{"compound": "Ti2SnS2SeTe3", "space_group": "P1, no. 1", "method": "HSE06+D3(BJ)", "remark": "doubtful: it includes the strain energy of another functional's geometry", "mixing energy relative to Ti3S2SeTe3 and Sn3S2SeTe3 in the R3 structure [meV atom⁻¹]": 58.75}